compound; symmetry; case; method; remark; calculated E_gap [eV]; observed
TiZn2; P-3m1; in the ScZn2 lattice; vdW-DF3-opt2; -; 0.00; -
hexagonal barium bromide; P-62m; -; GW (G₀W₀@r2SCAN); -; 6.08; -
MgIn2S2Te2; C2; -; r2SCANh; -; 2.07; -
BeZn3Te4; I-42m; +2% biaxial (001) strain at constant perpendicular cell length; DFT-HSE06; -; 2.49; -
scandium oxide (Sc2O3); R-3; -; DD-r2SCANH+SOC; -; 6.94; Sc2O3 (Ia-3): band gap = 6.0 eV (approximate)
Ge4SSe7; P3m1; in the Sn4SSe7 lattice; HISS+SOC; -; 0.00; -
tetragonal zirconia; -; -; DFT-HSE06; -; 5.71; band gap = 5.8 eV (tetragonal)
FeRu3Ga12; Amm2; (001) in-plane biaxial strain of +2.4%; evGW0@r2SCAN; -; 0.35; -
FrAlS2; C2/c; on the lattice of FrGaS2; DFT-HSE06; -; 4.12; -
TeSe2; Fdd2; -; HISS; -; 0.66; -
CaAl2Te2Se2; Pnc2; -; DFT-HSE06; -; 2.73; -
CsRb3H4Se4; P1; -; AM05; -; 2.64; -
GeSi7; Pmm2; -; DFT (LDA); -; 0.38; -
Cu2CdGeSSe3; Cm; under 2 GPa pressure; DFT (LDA); doubtful: the gap is so narrow that the bands may be crossed or inverted; 0.07; -
MgCd2S3; P3m1; (0001) in-plane biaxial strain of +2.4%; HSE06@PBE; -; 2.45; -
MoSnS4; I-4; -; B1WC; doubtful; 0.63; -